Simulation summary

Task: estimate the r2SCAN+D3(BJ) result for chlorine at the oxygen position (next to 1 Ge) in melilite-type Ba2MgGe2O7 (substitution level 1/14) (remark: doubtful: it includes the strain energy of another functional's geometry).
Answer: substitution energy 3.27 eV

Task: estimate the r2SCAN+rVV10 result for platinum at the silicon position in silicon disulfide (P21/c, #14) (substitution level 1/12) (remark: doubtful: it includes the strain energy of another functional's geometry).
Answer: substitution energy 3.39 eV

Task: estimate the MACE-MPA-0 (machine-learned potential) result for nickel at the cobalt position (next to 2 Cu and 6 Sn) in Co2AuCu3Sn6 (P312, #149) (substitution level 1/6).
Answer: substitution energy -0.42 eV

Q: What does PBEsol give for selenium at the sulfur position (6-fold site) in ScTl2BiS4 (P2/m, #10) (substitution level 1/16)?
A: The substitution energy is 0.21 eV.

Task: estimate the HSE06 result for gallium at the cadmium position (next to 3 S and 1 Se) in Cd2Zn3SSe4 (R3m, #160) (substitution level 1/8) (remark: doubtful).
Answer: substitution energy 1.30 eV

Task: estimate the r2SCAN+rVV10 result for S substituting for F (2-fold site) in PdAgF4 (C2/c) (1 in 16).
Answer: substitution energy 1.07 eV

Q: What does PBEsol give for rhodium at the titanium position in B2 TiRu (Pm-3m, #221) (substitution level 1/16)?
A: The substitution energy is 2.52 eV.

Q: What does r2SCAN give for hydrogen at the oxygen position (site 1 of 2) in silica (P6322, #182) (substitution level 1/24)?
A: The substitution energy is 7.08 eV.